Computed values

Crystal, Space group, System, Method, Remark, Result, observed
CdS, P3m1, -, mBJ, -, harmonic average of the effective mass of holes over crystal directions 0.599 m_0, "CdS (wurtzite, zincblende): hole mass 0.8 m_e (300 K)"
Li2RaGeSe4, No. 121, -1.6% uniaxial strain parallel to [100], SOGGA, -, harmonic average of the effective mass of holes over crystal directions 0.735 m_0; energy difference ΔE with respect to the unstrained lattice 0.937 meV atom⁻¹; applied uniaxial stress (σ > 0 for tension) -0.709 GPa, -
C6H7NO3, P21/m, at 6 GPa, LDA, -, harmonic average of the effective mass of holes over crystal directions 1.769 m_0, -
double perovskite Ba2YNbO6, -, (001)-plane biaxial strain: +2.4%, r²SCAN, doubtful, harmonic average of the effective mass of holes over crystal directions 1.506 m_0, -